Within Pollmann-Büttner model on r²SCAN, with the ions' screening, NaMgN [Pbcm] is found to have a phonon-screened direct-exciton binding energy E_b of 0.0093 eV and an exciton radius for the direct transition with phonon screening of 30.4 Å. Co3Mn7O16 [No. 6] was studied in r²SCAN+U, where its heat of formation equals -1.78 eV per atom. UTaO4 [No. 166] was studied in r²SCAN+U, where its volumetric mass density equals 11.08 g cm⁻³, its decomposition energy ΔE_d (compound minus competing phases) equals 179 meV/atom and its DOS at the Fermi level equals 0.04 per eV per atom. Cs2AgSbF6 [No. 225] was studied in r²SCAN, where its volume equals 19.9 Å³ per atom. Mg3(BO3)F3 [P63/m] was studied in DD-r²SCANH, where its DD-r2SCANH minimum direct gap minus fundamental gap equals 0.00 eV. CsH4 [No. 176] was studied in HSE06, where its calculated bandgap equals 2.92 eV. perovskite LuGaO3 was studied in HSE06, where its volume equals 10.7 Å³ per atom. Within r²SCAN+rVV10, brannerite-type MgV2O6 is found to have a net magnetization of 0.00 μ_B/atom.